rhombohedral lanthanum aluminium oxide, oxygen-site nitrogen by DD-RSH-CAM (remark: this method missed its lab check on levels) => ZPL position for electron capture by a center of charge 0 3.65 eV, relaxation energy E_rel (electron capture, initial charge 0) 1.12 eV, average phonon energy ⟨ħω⟩ for electron trapping at a defect of charge 0 64 meV, S (Huang–Rhys, lower bound) for e⁻ capture at q = 0 17.7, classical nonradiative multiphonon (NMP) barrier for electron capture in charge state 0 1.42 eV, emission maximum assuming radiative electron capture by a center of charge 0 2.53 eV
diamond cubic Si (space group Fd-3m), Fe on Si's site by r²SCAN with HSE06 band edges (remark: a lower state may be missing; this method missed its lab check on levels) => ZPL position for electron capture by a center of charge +1 0.84 eV
Aurivillius-phase strontium bismuth tantalum oxide (space group Cmc2_1, #36), bismuth-site iridium by r²SCAN with HSE06 band edges => zero-phonon line for hole capture in charge state 0 1.99 eV, E_rel (h⁺ capture at q = 0) 0.72 eV, average phonon energy for hole capture in charge state 0 64 meV, Huang–Rhys factor (lower bound) for hole capture in the 0 charge state 11.3, classical barrier for nonradiative hole capture in charge state 0 0.56 eV, free-to-bound emission linewidth at 300 K (hole capture in charge state 0) 0.55 eV
cubic ordered In0.25Al0.75As (space group P-43m, #215), aluminum-site vanadium, ordered phase of the alloy by r²SCAN with HSE06 band edges (remark: this method missed its lab check on levels) => zero-phonon line for hole capture in charge state -1 1.62 eV, E_rel (h⁺ capture at q = -1) 0.15 eV, average phonon energy for hole capture in charge state -1 27 meV, Huang–Rhys factor (lower bound) for hole capture in the -1 charge state 5.4, classical barrier for nonradiative hole capture in charge state -1 3.68 eV, free-to-bound emission linewidth at 300 K (hole capture in charge state -1) 0.21 eV